Computed values

KGdSiS4 (space group #11); HSE06; calculated energy band gap 3.51 eV
Ag2HgGeTe3S (space group Cm), (010) surface; r2SCAN+rVV10; surface formation energy 0.44 J m-2